* PtCu$_{5}$Al (space group R3m): EV93 calculated band gap 0.00 eV
* CsAu$_{2}$Br$_{3}$ (space group Cmcm): HSE03 calculated band gap 2.30 eV
* HfIrSi5 (space group P4/mmm): HSE06 formation energy -0.04 eV/atom
* C$_{6}$H$_{14}$P$_{4}$O$_{4}$Te$_{2}$ (space group P-1): rVV10 longest distance from Te to its first shell of neighbours 2.050 Å
* ε-In$_{2}$S$_{3}$, under uniaxial strain of -0.75% in the [0001] direction: PBEsol calculated band gap 0.47 eV; vs expt.: unstrained In2S3 (β, I41/amd): band gap 2.1 eV (indirect)
* La$_{2}$Pt$_{4}$GaAl$_{3}$ (space group P-4m2): PET-OMat-S (machine-learned potential) lowest optical phonon at the zone centre (negative if imaginary) 52.78 cm⁻¹
* Zr$_{3}$GeP (space group P-1): PET-OMAD-S (machine-learned potential) shear modulus (Hill average) 42.61 GPa, Young's modulus (Hill average) 113.8 GPa, highest zone-centre vibration of the computed cell 461.5 cm⁻¹, energy relative to the Cmcm order 109.6 meV/atom, Poisson's ratio (Hill average) 0.335, longitudinal speed of sound in a polycrystal 5.194 km/s
* BeCo$_{2}$Si (space group P4/mmm): r²SCAN formation energy -0.42 eV/atom